Computed values

According to RPBE//rev-vdW-DF2, the surface reaction Ru(C2H5)(ads) + O(ads) → Ru(C2H4)(ads) + OH(ads) on Ru(10-15) (remark: this method puts whole depositions too far uphill) has a ΔE of reaction with adsorbates at infinite separation of -0.03 eV. At the rev-vdW-DF2//r2SCAN+rVV10 level, the reaction O-H* + MoOCl4 → O-MoCl4(OH)* on non-crystalline Ta2O5 with 4.7 surface OH groups per square nanometer (1.27 nm² surface unit cell) (remark: not checked against measurements; one patch of a glass that a learned potential made; the slab has a lower form) shows a ΔE, separated reactants → adsorbed products of -0.76 eV. According to RPBE//rev-vdW-DF2, cyclo[CCHCH(O)CHCHCH]* + * → cyclo[CCH(O)CHCCHCH]* + H* over W(110) (remark: not checked against measurements) has a ΔE of reaction with adsorbates at infinite separation of 0.23 eV. According to optB88-vdW//rev-vdW-DF2, the reaction chain-C6* → 2 CCC* on Si-terminated MnP-type RhSi(011) (axes b < a < c) (chain-C6: a chain of bare carbon atoms) (remark: not checked against measurements) has a ΔE of reaction with adsorbates at infinite separation of 0.98 eV.